First-principles data

| Formula | Space group | Case | observed | Theory | Remark | CBM depth below vacuum [eV] |
|---|---|---|---|---|---|---|
| (010) PbSnS₂ surface | #12 | 4.1 Å thick film | - | r²SCAN | - | 3.20 |
| CsLaSTe | R3m | (11-20) surface, 4.5 Å film | - | HISS | - | 1.90 |
| CaCuBi | - | (110) film, about 9 Å thick, with Mg for the outermost Ca | - | HSEsol | - | 3.94 |
| (112̄0) CaZnAsH surface | #166 | 6.1 Å thick film | - | HISS | - | 2.95 |
| Sc6TaO12 | R-3 | (11-20) surface, 9.2 Å film | - | GAM | - | 2.01 |
| SnTeS4 | C2/m | sheet, 3 layers | - | r2SCAN+D3(BJ)-ATM+SOC | - | 5.11 |
| (112̄0) KHBr₂ surface | #194 | 12.8 Å thick film | - | optPBE-vdW | - | 2.36 |
| MgZrO₃ (magnesium zirconate) | #148 | (101̄1) face, 8.8 Å thick film | - | HSE06 | - | 2.05 |
| La2PdNiSb2 | P-6m2 | (11-20) surface, 4.5 Å film | - | HSE06 | - | 3.36 |
| LaYCrN4 | P21/m | (110) surface, 7.6 Å film | - | r²SCAN | - | 2.33 |
| (010) K₅AuCl₄ surface | #12 | 8.9 Å thick film | - | GGA-PBEsol | - | 1.54 |
| ZrSe₂I₂ | #12 | two-dimensional (2D) nanosheet, number of layers: 4 | - | HSE03+SOC | - | 4.33 |
| RbHS | R3m | (11-20) surface, 15.5 Å film | - | HSE12s | - | 1.42 |
| CdHgS2 | P-4m2 | (100) surface, 14.5 Å film | - | LDA | - | 5.12 |
| (010) BaI₂O₆ surface | #15 | 7.9 Å thick film | - | r²SCAN | - | 2.91 |
| (010) GaAl₂N₃ surface | #9 | 14.1 Å thick film | - | GGA-PBEsol | - | 3.39 |
| ZnSiO3 | Pnc2 | (010) surface, 7.2 Å film | - | GGA-PBEsol | - | 3.97 |
| (110) HgZnSeTe surface | #31 | 7.7 Å thick film | - | HSE06 | doubtful: this k-mesh is coarse for a metal | 3.95 |
| (010) BeZn₃SeTe₃ surface | #8 | 10.3 Å thick film | - | r2SCAN+D4 | - | 3.29 |
| (001) TlTaSe₃ surface | #62 | 22.1 Å thick film | - | r²SCAN | - | 4.76 |
| SnGeBi2Se5 | Cm | (010) surface, 5.8 Å film | - | SCAN+rVV10 | - | 3.59 |
| (010) BaSiTe₃ surface | #2 | 7.7 Å thick film | - | GGA-PBEsol | - | 3.86 |
| (101̄1) alpha-quartz germania surface | - | 10.3 Å thick film | - | AM05 | - | 6.38 |
| ZnO (zinc(II) oxide) | #108 | (110) face, 13.5 Å thick film | ZnO (P63mc): electron affinity = 4.35 eV (approximate) | LDA | - | 5.04 |